Calculated properties

LAK on r2SCAN geometries gives an O atom (bonded to 2 Ga and 1 Zn; 2.95 Å from the defect) at interstitial H (charge -1; as H on metal; nearest metals Zn at 1.5 Å, Zn at 2.0 Å, Zn at 2.7 Å, Zn at 2.8 Å and Zn at 3.0 Å) in a-GaZnO (Ga:Zn = 1:5) (remark: such values missed their lab check; a learned potential made the glass; usually not the lowest form at this charge) an oxygen-17 quadrupolar coupling C_Q of 4.89 MHz.

HSE06 gives H adatom on free-standing monolayer BiOCl (remark: a further charge may be stable) a most positive stable charge state of 0.00 e and a minimum stable charge state of -1 e.

RPBE predicts that calcium diffusion along the Σ11 (113)[1-10] symmetric tilt grain boundary in face-centered cubic rhodium (remark: the same calculation in r2SCAN missed its lab check) has a migration barrier of the Ca_Rh–V_Rh complex in the [1-10] direction of 2.44 eV and a migration barrier of the Ca_Rh–V_Rh complex in the [33-2] direction of 2.89 eV.

TASK on r2SCAN+rVV10 geometries predicts that a P4mm PbTiO3(001) slab between two SrO-terminated SrRuO3(001) electrodes held at the same potential (17 cation planes thick, ending in TiO2, cubic perovskite SrRuO3 strained to fit the film, abrupt single-domain model, with Nb in place of all the outermost cations at its top interface, polarized away from the top interface, reached by spontaneous reversal from the opposite polarity) (remark: not checked against measurements; sensitive to the k-mesh; carriers spilled into the film in r2SCAN+rVV10, so barriers and fields reflect a pinned band edge, not the interface) has an out-of-plane electric field Ez inside the film (negative if antiparallel to P) of -2.0 MV/cm.

r2SCAN+rVV10 gives 1T-SnS2 monolayer, free-standing, with one top-side S point vacancy and one Nb atom (adsorbed from above) a Bader charge of Nb of 1.20 e, a Hirshfeld moment on Nb of 0.87 μB, a total spin magnetic moment of 1 μB, a r_min(Nb–S) of 2.35 Å and a r_min(Nb–Sn) of 2.71 Å.

CCSD(T)//PBE0-D3(BJ) predicts that the gas-phase reaction Zn(C2H5)2 → Zn(C2H5) + C2H5 (remark: not checked against measurements) has a molar enthalpy of reaction at 298 K of 290.4 kJ/mol.

PBEsol predicts that the band of the rock of NH2 bonded to Si (the lower in wavenumber of 2 such; one mode per cell) at the reacting site after the step N-H* + HfI4 → N-HfI3* + HI on NH2/NH-terminated β-Si3N4(0001) (6.0 NH2 nm⁻², 6.0 NH nm⁻²) (cell area 1.5 nm²) (remark: such values missed their lab check in r2SCAN+rVV10; the product may have lower forms) has a harmonic frequency ω of 800 1/cm.

r2SCAN predicts that an In atom (neighbours O at 2.07, 2.11, 2.13, 2.17, 2.19 and 2.47 Å; nearest metal In at 3.23 Å; 5.08 Å from the defect) at an O vacancy with one H 2.0 Å away (charge 0; as H on metal; the missing O was bonded to 3 In and 1 Zn; the metals nearest to the vacant site are In at 1.9 Å, Ga at 1.9 Å, In at 2.5 Å, In at 3.0 Å and Zn at 3.0 Å) in a-In–Ga–Zn–O with cation ratio In:Ga:Zn = 4:1:1 (remark: not checked against measurements; a learned potential made the glass; the structure isn't a minimum in HSE06; it may ionize in a larger cell; this method's Ga and In couplings were 30 to 70% too small in two measured radicals; the isotropic part lacks core polarization; this form is never the stable one in HSE06) has an isotropic part of the ¹¹⁵In hyperfine tensor of 37.0 MHz, a ¹¹⁵In A-tensor principal value (smallest by absolute value) of 36.3 MHz, a ¹¹⁵In hyperfine coupling tensor principal component (intermediate in magnitude) of 36.5 MHz and a ¹¹⁵In HFCC (largest-magnitude principal component) of 38.1 MHz.

PBE0-D3(BJ) on r2SCAN+rVV10 geometries predicts that the reaction Si-O + H2O → Si-OH + H-O of one molecule with one Si-O bond in TiSi2O6 glass (single typical site: bond length 1.61 Å, Si under attack with 4 O neighbors, departing O with 2 Si neighbors and a bond angle of 134°) (remark: barely checked against measurements; a learned potential made the glass; other bonds change too; probably about 0.2 eV too low, to judge by coupled cluster on molecules; the search is unsure in glasses with a metal; the attacked bond doesn't fully break; counted from a lower form of the glass) has a transition-state energy relative to the gas-phase molecule and pristine glass of 1.38 eV.

r2SCAN+rVV10 gives an isolated Mn adatom on Al(110) (remark: the adatom is metastable, as it's lower once it enters or rearranges the surface) a shortest distance to an Al atom at the most stable adsorption site of 2.57 Å, an adatom height at the lowest-energy site, relative to the outermost atom of the clean surface of 1.16 Å and a magnitude of the adatom's Hirshfeld magnetic moment (spin only) at the lowest-energy site of 3.99 μB.

ωB97X-D3(BJ) predicts that the ligand-exchange pathway from Al(CH3)2Cl + BBr3 to Al(CH3)BrCl + BBr2CH3 in the gas phase has an entropy of activation at 298 K and 1 bar (singlet pathway, from separated reactants) of -184.4 J/(mol K) and a ΔZPE‡ (singlet, relative to separated reactants) of 4.3 kJ/mol.

HSE06 predicts that the nitrogen-aluminum pair (N_{Ge}–Al_{Ge}) in diamond-cubic Ge (at the measured lattice, charge 0, C3v symmetry, local vibrational mode: the 2nd highest of 4, 2-fold degenerate) has a harmonic wavenumber for a supercell of 64 lattice sites with single-k-point sampling of 418 1/cm.

LDA gives h-BN-like GaN with 33.3% Lu substitution on the cation sublattice, layers constrained to be planar (epitaxially strained to the (0001) plane of the wurtzite phase at +3% biaxial strain, single Ga32Lu16N48 SQS) (remark: not checked against measurements) an energy relative to the wurtzite film of 199.6 meV per formula unit.

PBE0-D3(BJ)//ωB97X-D3(BJ) predicts that gaseous Cr(OAc)3 (name: tris(acetato)chromium) (remark: not checked against measurements) has an ionisation energy (vertical) of 9.41 eV, an IP_ad of 8.72 eV, an adiabatic EA of 1.39 eV and a vertical detachment energy of the anion of 3.24 eV.

r2SCAN predicts that an O atom (bonded to 2 In, 1 Ga and 1 Zn; 3.13 Å from the defect) at an O vacancy with one H 2.2 Å away (charge -1; as H on metal; the missing O was bonded to 1 In and 3 Zn; the metals nearest to the vacant site are Zn at 1.5 Å, In at 1.9 Å, Zn at 2.4 Å, Zn at 2.5 Å and Zn at 3.7 Å) in a-In–Ga–Zn–O with cation ratio In:Ga:Zn = 2:1:2 (remark: such values missed their lab check; a learned potential made the glass; metals trap two of the electrons, and in HSE06 such forms are almost never as stable as charge +1) has an oxygen-17 quadrupolar coupling C_Q of 1.68 MHz and a ηQ of 0.59.

r2SCAN+rVV10 gives an isolated TiO2(101) slab of 6 cation layers cleaved from bulk anatase (I41/amd) (2 × 1 lateral supercell, no passivation, Ta_Ti ×1 and N_O ×1 per 39 Å² cell, dopants in the second cation plane) (remark: not checked against measurements; the k-mesh can miss a band edge) an IP (surface near the dopants) of 7.70 eV, an ionisation energy of the far face of 7.42 eV, an electron affinity (EA) at the face closest to the dopants of 5.34 eV, an electron affinity of the far surface of 5.05 eV and a calculated bandgap energy (counting any surface states) of 2.37 eV.

rev-vdW-DF2 gives the band of the skeletal bend at CH bonded to two C and Hf (mixed with the skeletal bend at Hf bonded to five C, N and two O; bend of CH bonded to two C and Hf; 2 modes per cell) at the reacting site before the step O-H* + (O)2Hf(C5H5)(NMe2)* → (O)3Hf(C5H5)* + HNMe2 (earlier: HfCp(NMe2)3 binds at O-H and loses NMe2 as HNMe2, then the grafted group loses NMe2 as HNMe2 to another O-H) on amorphous SiO2 with 4.1 OH per nm² (1.5 nm² cell) (remark: not checked against measurements; one small patch, and a learned potential made the glass) a surface-normal component of the infrared intensity per cell of 0.2 km/mol.

binary-encounter-Bethe (BEB) theory on G0W0 levels//ωB97X-D3(BJ) predicts that gaseous AsH2(SiH3) (name: (silyl)arsine) (remark: not checked against measurements) has a total ionization cross section at an incident electron energy of 70 eV of 9.71 Å², a total ionization cross section at an incident electron energy of 100 eV of 8.90 Å², a total ionization cross section at an incident electron energy of 200 eV of 6.45 Å², a total ionization cross section at an incident electron energy of 500 eV of 3.53 Å² and a total ionization cross section at an incident electron energy of 1000 eV of 2.08 Å².

r2SCAN predicts that an extra B atom in amorphous Ni60Nb40 (relaxed from the largest voids, mean over sites) (remark: a learned potential made the glass) has a Bader charge of B at its equilibrium site of -0.84 e, a volume enclosed by the zero-flux surfaces around B at its equilibrium site of 9.3 Å3, a local magnetic moment of B in the relaxed position of 0 μB and a shortest B–X distance (X = any atom), relaxed geometry of 2.01 Å.

r2SCAN-D4//ωB97X-D3(BJ) gives the gas-phase ligand exchange SiCl(CH2CH3)2(CH3) + Zn(C2H5)2 → SiCl(CH2CH3)3 + Zn(C2H5)(CH3) (remark: not checked against measurements) an enthalpy change from reactants to products at 298 K of -9.5 kJ/mol.

r2SCAN gives carbon on oxygen's site with extra hydrogen near the interface of amorphous SiO2 on amorphous InGaZnO4, model 2 (at a depth of 1.9 Å in amorphous InGaZnO4 from interface 1) (remark: one site in one model; a metastable level in HSE06; the glass itself may hold the carrier; includes a wider rearrangement of the stack; an unsure charge correction; its depth differs with its charge; the same calculation in HSE06 missed its lab check) a thermodynamic transition level ε(+4/+3) relative to the valence band maximum of amorphous InGaZnO4 of 1.12 eV.

r2SCAN gives Al on Ga's site with added H near the interface of amorphous Al2O3 on β-Ga2O3(-201) (at a depth of 2.3 Å inside the β-Ga2O3, measured from interface 1) (remark: one site in one model; shallow levels aren't counted; its depth differs with its charge) a stable charge across the gap of β-Ga2O3 of 1 e.

r2SCAN gives an O atom (bonded to 1 Ga and 3 Zn; 3.15 Å from the defect) at interstitial H (charge +1; as a hydroxyl; nearest metals Zn at 2.3 Å, Zn at 2.4 Å, Ga at 2.5 Å, Zn at 2.8 Å and Zn at 3.0 Å) in a-GaZnO (Ga:Zn = 1:2) (remark: such values missed their lab check; a learned potential made the glass) an oxygen-17 quadrupolar coupling C_Q of 5.32 MHz and a ηQ of 0.87.

HSE06 on r2SCAN geometries gives an O atom (bonded to 4 In; 3.64 Å from the defect) at an O vacancy holding two H (charge +2; as one H on metal and a hydroxyl; the missing O was bonded to 1 In and 2 Zn; nearest metals Zn at 1.9 Å, Zn at 2.0 Å, In at 2.1 Å, In at 3.3 Å and Ga at 3.4 Å) in a-In–Ga–Zn–O with cation ratio In:Ga:Zn = 3:1:2 (remark: such values missed their lab check; a learned potential made the glass) an oxygen-17 quadrupolar coupling C_Q of 3.07 MHz.

HSE06 ΔSCF on r2SCAN geometries gives a Zn atom (neighbours O at 1.88, 1.92, 2.10 and 2.11 Å; nearest metal Zn at 2.76 Å; 2.46 Å from the defect) at interstitial H (charge +1; as a hydroxyl; nearest metals Zn at 2.4 Å, Zn at 2.5 Å, Zn at 2.6 Å, Ga at 2.9 Å and Zn at 3.2 Å) in amorphous In-Ga-Zn oxide (In:Ga:Zn = 2:1:3) (remark: not checked against measurements; a learned potential made the glass; includes a lasting rearrangement of the glass; without the cell's charged background, about 0.2 eV higher per unit of positive charge) a Zn 2p XPS binding energy shift vs. the mean over Zn atoms in the defect-free film of -0.02 eV.

PBEsol predicts that the band of the Mo-O stretch of O bonded to Mo and Zr (the lower in wavenumber of 2 such; one mode per cell) at the reacting site after the step MoO2Cl2 → MoO2Cl* + Cl* on bare m-ZrO2(-111) (cell area 1.3 nm²) (remark: not checked against measurements; the product may have lower forms; rough, from few k-points) has an infrared intensity per cell, sum of the two in-plane polarizations of 460 km/mol.

HSE06 predicts that an As vacancy near the interface of pseudomorphic In0.5Ga0.5As on InP(001) (0.8 Å into the In0.5Ga0.5As from interface 1, at a site bonded to 1 Ga + 3 In) (remark: one site in one model) has an integrated spin density in charge state +3 of 0.00 μB and a shortest In···In separation across the vacancy, charge state +3 of 4.97 Å.

PBEsol ΔSCF on r2SCAN+rVV10 geometries gives an N atom (bonded to 2 H and C, and to Ti of the surface) of intact adsorbed aniline on anatase TiO2(001) hydroxylated to 4.7 terminal OH groups/nm² (coverage = 0.78/nm2) (remark: not checked against measurements; the real surface's full reconstruction is left out) a N 1s BE shift (ref. N bonded to 2 H and C in PhNH2 gas) of 0.30 eV.

rev-vdW-DF2 predicts that Al(C2H5)3Cl on Al-terminated NiAl(100) (remark: this method missed its lab check) has an energy of formation from Al(s), CH4(g), HCl(g) and H2(g) of 0.97 eV.

HSE06 + a hydrogenic model with r2SCAN's band mass predicts that an iodine dopant on a selenium site in paraguanajuatite (Bi2Se3) (6c Wyckoff site, 3 Bi neighbors, mean distance 2.85 Å) (remark: spin-orbit coupling matters here, and is left out; this method missed its lab check) has a trap level Et − Ev (0/+) of 0.84 eV and a trap depth Ec − Et (0/+) of 0.00 eV.

HSE06 on r2SCAN geometries predicts that a Ga atom (bonded to 6 O at 1.89 to 2.24 Å) in a-In–Ga–Zn–O with cation ratio In:Ga:Zn = 1:4:1 (sample 8, generated by quenching, no defect introduced) (remark: such values missed their lab check; a learned potential made the glass) has a gallium-71 quadrupolar coupling C_Q of -20.3 MHz.

r2SCAN predicts that SiC in F-43m (in compression along [111], other stresses relaxed) has a true compressive stress at 12% compression of 79.6 GPa, a true compressive stress at 14% compression of 93.5 GPa, a true compressive stress at 16% compression of 106.1 GPa, a true compressive stress at 18% compression of 117.3 GPa, a true compressive stress at 20% compression of 127.0 GPa and a true compressive stress at 22% compression of 134.2 GPa.